Calculated properties

r²SCAN gives the sodium tantalum selenide NaTa2Se4 in Imm2 a magnetic moment per atom of 0.00 μ_B/atom.
r²SCAN gives the (310) surface of Pd5Se4 in I4/m (remark: perhaps lowered by a distortion) a surface energy σ of 0.41 J/m^2.
Boltzmann equation in the hybrid HSE06 gives RaZnOSe in Cmcm a relative weight of the Wigner coherence term in κ_lat at 300 K (BTE with the HSE06 hybrid functional) of 10.02 %, a lattice thermal conductivity anisotropy ratio κ_max/κ_min at 300 K (BTE, HSE06) of 2.05, a smallest principal value of the lattice thermal conductivity tensor at 300 K (HSE06) of 1.27 W/(m K), an average phonon linewidth-to-frequency ratio at 300 K from the Boltzmann transport equation with HSE06 of 4.15 % and a direction-averaged lattice thermal conductivity κ_lat at 300 K from the HSE06 phonon BTE of 1.91 W/(m K).
G0W0 from r2SCAN, with spin-orbit coupling where it matters, at 300 K gives Ag2 S3 Si1 in P21/c an n-type DOS effective mass m_d* at the G₀W₀ level of 0.25 m₀.
r2SCAN+rVV10 predicts that the (20-1) surface of Bi3 Se2 Te2 in C2/m has a work function Φ of 4.05 eV.
r2SCAN+rVV10 gives the (01-12) surface of Ta8Ir in R-3 a work function Φ of 4.13 eV.
r2SCAN+rVV10 predicts that ZrHSe in Cm has a modulus of rigidity of 73 GPa and an E of 180 GPa.
r2SCAN+rVV10 predicts that Al1 O3 Si1 in P-31m has a modulus of rigidity of 97 GPa and an E of 243 GPa.
HSE06+D3 gives As4Se3 in Pnma an atomic volume of 25.7 Å³ per atom.
r²SCAN gives MnFeAl4 intermetallic in P4/mmm a ρ of 4.54 g cm⁻³, an energy above the convex hull of competing phases of 35 meV per atom, a cohesive energy E_c of 3.93 eV/atom and a DOS at the Fermi level of 0.21 per eV per atom.
r²SCAN gives the holmium platinum arsenide HoPtAs in P63/mmc a r2SCAN electron-phonon resistivity at 300 K in the lowest-resistivity direction of 38.78 μΩ cm.
HSE06 gives Sm3Au3Bi4 intermetallic in I-43d a heat of formation of -0.85 eV/atom.
r²SCAN gives O6 Sr1 Te1 Zr1 in P312 a r2SCAN high-frequency relative permittivity of 3.41.
phonons alone in r2SCAN, at 300 K predicts that Sc6AsS3 in P21/m has an electron MFP at 300 K from r²SCAN of 2.7 nm.
r²SCAN predicts that NiGa5 intermetallic in I4/mcm has a modulus of rigidity of 52 GPa and an E of 130 GPa.
PBEsol gives Pr12Ni6Ge in Im-3 a logarithmic average phonon frequency ω_log of 7.6 meV, a clean-limit London penetration depth of 128 nm, an intrinsic coherence length ξ_0 of 35 nm, a spread of SC gap Δ(k) over the FS of 24 % and a λ × mean-squared phonon energy of 81 meV².
r2SCAN+rVV10 predicts that the (0001) surface of TlHfTe2 in P-3m1 has a work function Φ of 2.86 eV.
Boltzmann equation in r2SCAN+rVV10 predicts that the copper magnesium indium sulfide CuMg2InS4 in I-42m has a Wigner coherence term as a fraction of the total lattice thermal conductivity at 300 K (r2SCAN, Boltzmann transport) of 1.91 %, a lattice thermal conductivity anisotropy ratio κ_max/κ_min at 300 K (BTE, r2SCAN) of 1.32, a lowest principal lattice thermal conductivity at 300 K from the phonon Boltzmann equation with r2SCAN force constants of 7.09 W/(m K), an average relative linewidth ⟨Γ/ω⟩ at 300 K from the r2SCAN phonon Boltzmann equation of 2.15 % and an isotropic average of the lattice thermal conductivity tensor at 300 K (Boltzmann transport, r2SCAN meta-GGA) of 8.61 W/(m K).
HSE06 predicts that MnCr2Se4 in C2/m has a calculated E_g (direct) of 1.58 eV and a calculated band gap with SOC of 1.22 eV.
r2SCAN, with independent particles predicts that the hafnium manganese silicide HfMnSi in Pnma has a film k at 365 nm of 2.23 and an optical constant n of the film at a wavelength of 365 nm of 2.66.
r²SCAN predicts that defect chalcopyrite CdIn2Te4 in I-4 has a modulus of rigidity of 14 GPa and an E of 35 GPa.
phonons alone in PBEsol, with the spins held in order, at 300 K gives Mn3Co4Al intermetallic in I4/mmm a resistivity due to electron-phonon scattering at 300 K of 37.39 μΩ cm.
r²SCAN gives the (20-1) surface of gallium tin oxide Ga4SnO8 in C2/m a VBM depth below vacuum of 8.06 eV.
r²SCAN gives O7 P2 Sb1 in P21/c a r2SCAN high-frequency relative permittivity of 2.95.